{"formula": "Bi2MoO6", "sg": "Pbca", "xc": "r2SCAN + SOC", "valence-band spin splitting [meV]": 0.00, "spin-splitting coefficient α_VB [eV Å]": 0.00, "spin-orbit-induced spin splitting in the conduction band [meV]": 0.00, "coefficient α of the linear-in-k spin splitting in the conduction band [eV Å]": 0.00}
{"formula": "Sb2OSe2", "sg": "C2/m", "xc": "r2SCAN + SOC", "valence-band spin splitting [meV]": 0.00, "spin-splitting coefficient α_VB [eV Å]": 0.00, "spin-orbit-induced spin splitting in the conduction band [meV]": 0.00, "coefficient α of the linear-in-k spin splitting in the conduction band [eV Å]": 0.00}
{"formula": "CsSi", "sg": "I41/acd", "xc": "r2SCAN + SOC", "valence-band spin splitting [meV]": 0.00, "spin-splitting coefficient α_VB [eV Å]": 0.00, "spin-orbit-induced spin splitting in the conduction band [meV]": 0.00, "coefficient α of the linear-in-k spin splitting in the conduction band [eV Å]": 0.00}
{"formula": "KCaAlH6", "sg": "P312", "xc": "r2SCAN + SOC", "valence-band spin splitting [meV]": 8, "spin-orbit-induced spin splitting in the conduction band [meV]": 0.00}
{"formula": "Sr3BCNCl2", "sg": "Pnma", "xc": "r2SCAN + SOC", "valence-band spin splitting [meV]": 0.00, "spin-splitting coefficient α_VB [eV Å]": 0.00, "spin-orbit-induced spin splitting in the conduction band [meV]": 0.00, "coefficient α of the linear-in-k spin splitting in the conduction band [eV Å]": 0.00}
{"formula": "Cs2NaAu3F12", "sg": "R-3", "xc": "r2SCAN + SOC", "valence-band spin splitting [meV]": 0.00, "spin-splitting coefficient α_VB [eV Å]": 0.00, "spin-orbit-induced spin splitting in the conduction band [meV]": 0.00, "coefficient α of the linear-in-k spin splitting in the conduction band [eV Å]": 0.00}
{"formula": "C5H5N5O5", "sg": "C2/c", "xc": "r2SCAN + SOC", "valence-band spin splitting [meV]": 0.00, "spin-splitting coefficient α_VB [eV Å]": 0.00, "spin-orbit-induced spin splitting in the conduction band [meV]": 0.00, "coefficient α of the linear-in-k spin splitting in the conduction band [eV Å]": 0.00}
{"formula": "V2O5", "sg": "P21/c", "xc": "r2SCAN + SOC", "valence-band spin splitting [meV]": 0.00, "spin-splitting coefficient α_VB [eV Å]": 0.00, "spin-orbit-induced spin splitting in the conduction band [meV]": 0.00, "coefficient α of the linear-in-k spin splitting in the conduction band [eV Å]": 0.00}
{"formula": "CaHI", "sg": "P4/nmm", "xc": "r2SCAN + SOC", "valence-band spin splitting [meV]": 0.00, "spin-splitting coefficient α_VB [eV Å]": 0.00, "spin-orbit-induced spin splitting in the conduction band [meV]": 0.00, "coefficient α of the linear-in-k spin splitting in the conduction band [eV Å]": 0.00}
{"formula": "CaC2O4", "sg": "Pmna", "xc": "r2SCAN + SOC", "valence-band spin splitting [meV]": 0.00, "spin-splitting coefficient α_VB [eV Å]": 0.00, "spin-orbit-induced spin splitting in the conduction band [meV]": 0.00, "coefficient α of the linear-in-k spin splitting in the conduction band [eV Å]": 0.00}
{"formula": "Ba2BN2Cl", "sg": "R-3m", "xc": "r2SCAN + SOC", "valence-band spin splitting [meV]": 0.00, "spin-splitting coefficient α_VB [eV Å]": 0.00, "spin-orbit-induced spin splitting in the conduction band [meV]": 0.00, "coefficient α of the linear-in-k spin splitting in the conduction band [eV Å]": 0.00}
{"formula": "CsKZrS3", "sg": "C2/c", "xc": "r2SCAN + SOC", "valence-band spin splitting [meV]": 0.00, "spin-splitting coefficient α_VB [eV Å]": 0.00, "spin-orbit-induced spin splitting in the conduction band [meV]": 0.00, "coefficient α of the linear-in-k spin splitting in the conduction band [eV Å]": 0.00}
{"formula": "Sr2P2O7", "sg": "C2/m", "xc": "r2SCAN + SOC", "valence-band spin splitting [meV]": 0.00, "spin-splitting coefficient α_VB [eV Å]": 0.00, "spin-orbit-induced spin splitting in the conduction band [meV]": 0.00, "coefficient α of the linear-in-k spin splitting in the conduction band [eV Å]": 0.00}
{"formula": "K2U3Te4O18", "sg": "P-1", "xc": "r2SCAN + SOC", "valence-band spin splitting [meV]": 0.00, "spin-splitting coefficient α_VB [eV Å]": 0.00, "spin-orbit-induced spin splitting in the conduction band [meV]": 0.00, "coefficient α of the linear-in-k spin splitting in the conduction band [eV Å]": 0.00}
{"formula": "C12H17PS3", "sg": "P21", "xc": "r2SCAN + SOC", "valence-band spin splitting [meV]": 3, "spin-orbit-induced spin splitting in the conduction band [meV]": 0.00}
{"formula": "GaTaO4", "sg": "C2/m", "xc": "r2SCAN + SOC", "valence-band spin splitting [meV]": 0.00, "spin-splitting coefficient α_VB [eV Å]": 0.00, "spin-orbit-induced spin splitting in the conduction band [meV]": 0.00, "coefficient α of the linear-in-k spin splitting in the conduction band [eV Å]": 0.00}
{"formula": "orthorhombic Y2Mo3O12", "sg": "Pbcn", "xc": "r2SCAN + SOC", "valence-band spin splitting [meV]": 0.00, "spin-splitting coefficient α_VB [eV Å]": 0.00, "spin-orbit-induced spin splitting in the conduction band [meV]": 0.00, "coefficient α of the linear-in-k spin splitting in the conduction band [eV Å]": 0.00}
{"formula": "BaGaIO6", "sg": "P312", "xc": "r2SCAN + SOC", "valence-band spin splitting [meV]": 29, "spin-orbit-induced spin splitting in the conduction band [meV]": 0.00}
{"formula": "C11H13NO2", "sg": "C2", "xc": "r2SCAN + SOC", "valence-band spin splitting [meV]": 0.00, "spin-orbit-induced spin splitting in the conduction band [meV]": 0.00}
{"formula": "TaO2Br", "sg": "Cmcm", "xc": "r2SCAN + SOC", "valence-band spin splitting [meV]": 0.00, "spin-splitting coefficient α_VB [eV Å]": 0.00, "spin-orbit-induced spin splitting in the conduction band [meV]": 0.00, "coefficient α of the linear-in-k spin splitting in the conduction band [eV Å]": 0.00}
{"formula": "CsAsCl6", "sg": "C2/c", "xc": "r2SCAN + SOC", "valence-band spin splitting [meV]": 0.00, "spin-splitting coefficient α_VB [eV Å]": 0.00, "spin-orbit-induced spin splitting in the conduction band [meV]": 0.00, "coefficient α of the linear-in-k spin splitting in the conduction band [eV Å]": 0.00}
{"formula": "Rb2LaBiTe4", "sg": "P2/m", "xc": "r2SCAN + SOC", "valence-band spin splitting [meV]": 0.00, "spin-splitting coefficient α_VB [eV Å]": 0.00, "spin-orbit-induced spin splitting in the conduction band [meV]": 0.00, "coefficient α of the linear-in-k spin splitting in the conduction band [eV Å]": 0.00}
{"formula": "Sr3GeO5", "sg": "I4/mcm", "xc": "r2SCAN + SOC", "valence-band spin splitting [meV]": 0.00, "spin-splitting coefficient α_VB [eV Å]": 0.00, "spin-orbit-induced spin splitting in the conduction band [meV]": 0.00, "coefficient α of the linear-in-k spin splitting in the conduction band [eV Å]": 0.00}
{"formula": "Cs2Be2O3", "sg": "P21/c", "xc": "r2SCAN + SOC", "valence-band spin splitting [meV]": 0.00, "spin-splitting coefficient α_VB [eV Å]": 0.00, "spin-orbit-induced spin splitting in the conduction band [meV]": 0.00, "coefficient α of the linear-in-k spin splitting in the conduction band [eV Å]": 0.00}
{"formula": "Ra3CaPb2O6", "sg": "P-3m1", "xc": "r2SCAN + SOC", "valence-band spin splitting [meV]": 0.00, "spin-splitting coefficient α_VB [eV Å]": 0.00, "spin-orbit-induced spin splitting in the conduction band [meV]": 0.00, "coefficient α of the linear-in-k spin splitting in the conduction band [eV Å]": 0.00}
{"formula": "ferroelastic K3Na(SeO4)2", "xc": "r2SCAN + SOC", "valence-band spin splitting [meV]": 0.00, "spin-splitting coefficient α_VB [eV Å]": 0.00, "spin-orbit-induced spin splitting in the conduction band [meV]": 0.00, "coefficient α of the linear-in-k spin splitting in the conduction band [eV Å]": 0.00}
{"formula": "Li4PbPtO6", "sg": "C2", "xc": "r2SCAN + SOC", "valence-band spin splitting [meV]": 81, "spin-orbit-induced spin splitting in the conduction band [meV]": 0.00, "coefficient α of the linear-in-k spin splitting in the conduction band [eV Å]": 0.09}
{"formula": "ThTe3", "sg": "Cmcm", "xc": "r2SCAN + SOC", "valence-band spin splitting [meV]": 0.00, "spin-splitting coefficient α_VB [eV Å]": 0.00, "spin-orbit-induced spin splitting in the conduction band [meV]": 0.00, "coefficient α of the linear-in-k spin splitting in the conduction band [eV Å]": 0.00}
{"formula": "C2H8ONI", "sg": "P-1", "xc": "r2SCAN + SOC", "valence-band spin splitting [meV]": 0.00, "spin-splitting coefficient α_VB [eV Å]": 0.00, "spin-orbit-induced spin splitting in the conduction band [meV]": 0.00, "coefficient α of the linear-in-k spin splitting in the conduction band [eV Å]": 0.00}
{"formula": "Y2Br2Cl", "sg": "C2/m", "xc": "r2SCAN + SOC", "valence-band spin splitting [meV]": 0.00, "spin-splitting coefficient α_VB [eV Å]": 0.00, "spin-orbit-induced spin splitting in the conduction band [meV]": 0.00, "coefficient α of the linear-in-k spin splitting in the conduction band [eV Å]": 0.00}
{"formula": "HgCN2", "sg": "P21/c", "xc": "r2SCAN + SOC", "valence-band spin splitting [meV]": 0.00, "spin-splitting coefficient α_VB [eV Å]": 0.00, "spin-orbit-induced spin splitting in the conduction band [meV]": 0.00, "coefficient α of the linear-in-k spin splitting in the conduction band [eV Å]": 0.00}
{"formula": "Ta2Sb2S7", "sg": "Imm2", "xc": "r2SCAN + SOC", "valence-band spin splitting [meV]": 27, "spin-orbit-induced spin splitting in the conduction band [meV]": 0.00, "coefficient α of the linear-in-k spin splitting in the conduction band [eV Å]": 0.12}